Simulation summary

compound & symmetry & method & remark & result & lab value \\
\hline
Ta2CrC3 & Immm & MACE-MPA-0 (machine-learned potential) & without LO-TO splitting & highest phonon wavenumber at q = 0 (without LO–TO splitting) 598 cm-1 & - \\
10H-ZnS & P6$_3$mc & DFT-PBEsol & - & conduction-band effective mass 0.17 m0 & ZnS (hexagonal (C6v)): electron mass = 0.28 m_e (single crystal) \\